Calculated properties

W3VS4Se4 (P3m1), neutral S vacancy (site 2 of 4), 36-atom cell, from the pure elements | r²SCAN (remark: doubtful: it includes the strain energy of another functional's geometry) | formation enthalpy 1.60 eV
YTaCo4B4 (P4/mmm), neutral B vacancy (5-fold site), 40-atom cell, from the pure elements | GGA-PBEsol | formation enthalpy 3.27 eV